DFT results

At the B2GP-PLYP-D3(BJ)//ωB97X-D3(BJ) level, the gas-phase DEA channel Si(OSiH3) + e⁻ → Si⁻ + SiH3O (remark: not checked against measurements) shows a thermochemical threshold energy at 0 K of 4.01 eV. According to r2SCAN-D4//ωB97X-D3(BJ), the dissociative attachment of a free electron to TaClBr2 (gas phase, products TaBr2⁻ and Cl) (remark: not checked against measurements; a ground state's spin is unsure) has a thermochemical threshold energy at 0 K of 3.43 eV. At the r2SCAN-D4//ωB97X-D3(BJ) level, the gas-phase dissociative electron attachment e⁻ + ScOF → ScF⁻ + O (remark: not checked against measurements) shows a thermochemical threshold energy at 0 K of 6.15 eV. According to PBE0-D3(BJ)//ωB97X-D3(BJ), the gas-phase dissociative ionization e⁻ + Si(CF3)F → Si(CF3) + F⁺ + 2 e⁻ (remark: not checked against measurements) has a thermochemical threshold energy at 0 K of 23.47 eV. At the ωB97M-V//ωB97X-D3(BJ) level, the gas-phase dissociative electron attachment e⁻ + AlCl2(dmae) → AlCl(dmae) + Cl⁻ (dmae: 2-dimethylaminoethoxo) (remark: not checked against measurements) shows a thermochemical threshold energy at 0 K of 1.95 eV. According to r2SCAN-D4//ωB97X-D3(BJ), the gas-phase dissociative ionization e⁻ + MgCp(SMe) → MgCp⁺ + SMe + 2 e⁻ (remark: not checked against measurements) has a thermochemical threshold energy at 0 K of 9.74 eV. At the r2SCAN-D4//ωB97X-D3(BJ) level, the gas-phase dissociative electron attachment e⁻ + SiMe3(nPr) → SiMe2(nPr)⁻ + CH3 (remark: not checked against measurements) shows a thermochemical threshold energy at 0 K of 2.85 eV. According to B2GP-PLYP-D3(BJ)//ωB97X-D3(BJ), the gas-phase ion-pair formation e⁻ + V(O)Me3 → V(O)Me2⁻ + CH3⁺ + e⁻ (remark: not checked against measurements) has a thermochemical threshold energy at 0 K of 11.15 eV. According to PBE0-D3(BJ)//ωB97X-D3(BJ), the gas-phase dissociative ionization e⁻ + BCl3(NCMe) → BCl2(NCMe)⁺ + Cl + 2 e⁻ (NCMe: acetonitrile) (remark: not checked against measurements) has a thermochemical threshold energy at 0 K of 9.98 eV. At the PBE0-D3(BJ)//ωB97X-D3(BJ) level, the gas-phase dissociative electron attachment e⁻ + C2H2 → CH⁻ + CH (parent molecule: acetylene) (remark: not checked against measurements) shows a thermochemical threshold energy at 0 K of 8.56 eV. According to B2GP-PLYP-D3(BJ)//ωB97X-D3(BJ), the gas-phase dissociative electron attachment e⁻ + GeF(dmamp) → Ge(dmamp) + F⁻ (dmamp: 1-dimethylamino-2-methyl-2-propoxo) (remark: not checked against measurements) has a thermochemical threshold energy at 0 K of 2.37 eV. According to r2SCAN-D4//ωB97X-D3(BJ), the gas-phase dissociative electron attachment e⁻ + GeH2Me → GeHMe⁻ + H (remark: not checked against measurements) has a thermochemical threshold energy at 0 K of 1.57 eV. According to B2GP-PLYP-D3(BJ)//ωB97X-D3(BJ), the gas-phase dissociative electron attachment e⁻ + ZrCl3(OEt) → ZrCl2(OEt)⁻ + Cl (remark: not checked against measurements) has a thermochemical threshold energy at 0 K of 4.14 eV. At the ωB97M-V//ωB97X-D3(BJ) level, the gas-phase dissociative electron attachment e⁻ + InMe2(NC4H8) → InMe(NC4H8) + CH3⁻ (ligand: pyrrolidino) (remark: not checked against measurements) shows a thermochemical threshold energy at 0 K of 2.73 eV. According to CCSD(T)//ωB97X-D3(BJ), the gas-phase DEA channel As(SiH3) + e⁻ → As⁻ + SiH3 (remark: not checked against measurements) has a thermochemical threshold energy at 0 K of 1.59 eV. At the CCSD(T)//ωB97X-D3(BJ) level, the gas-phase dissociative ionization e⁻ + WO2Br → WO2 + Br⁺ + 2 e⁻ (remark: not checked against measurements; some of this molecule's thresholds have a large triples correction) shows a thermochemical threshold energy at 0 K of 15.79 eV. According to ωB97M-V//ωB97X-D3(BJ), the gas-phase dissociative ionization e⁻ + Rh(acac)(chd) → Rh(acac)⁺ + chd + 2 e⁻ (acac: acetylacetonato, chd: 1,3-cyclohexadiene) (remark: not checked against measurements) has a thermochemical threshold energy at 0 K of 9.93 eV. At the ωB97M-V//ωB97X-D3(BJ) level, the gas-phase dissociative ionization e⁻ + MoMeCl3 → MoMeCl2 + Cl⁺ + 2 e⁻ (remark: not checked against measurements) shows a thermochemical threshold energy at 0 K of 16.67 eV. At the ωB97M-V//ωB97X-D3(BJ) level, TiCl(OH)⁻ formation through loss of neutral OH in DEA to gaseous TiCl(OH)2 (remark: not checked against measurements) shows a thermochemical threshold energy at 0 K of 4.07 eV. According to CCSD(T)//ωB97X-D3(BJ), gas-phase negative ion formation via e⁻ + BF2Cl → BF2 + Cl⁻ (remark: not checked against measurements) has a thermochemical threshold energy at 0 K of 1.69 eV. According to B2GP-PLYP-D3(BJ)//ωB97X-D3(BJ), the gas-phase dissociative electron attachment e⁻ + Rh(EtCp)2 → Rh(EtCp)⁻ + EtCp (remark: not checked against measurements) has a thermochemical threshold energy at 0 K of 3.63 eV. According to PBE0-D3(BJ)//ωB97X-D3(BJ), the gas-phase dissociative ionization e⁻ + TiCpCl → TiCl + Cp⁺ + 2 e⁻ (remark: not checked against measurements) has a thermochemical threshold energy at 0 K of 12.77 eV. According to PBE0-D3(BJ)//ωB97X-D3(BJ), the gas-phase dissociative electron attachment e⁻ + IrF(CO)3 → Ir(CO)3⁻ + F (remark: not checked against measurements) has a thermochemical threshold energy at 0 K of 1.94 eV. At the B2GP-PLYP-D3(BJ)//ωB97X-D3(BJ) level, the gas-phase dissociative electron attachment e⁻ + ZnCl(NMe2) → ZnCl + NMe2⁻ (remark: not checked against measurements) shows a thermochemical threshold energy at 0 K of 2.39 eV.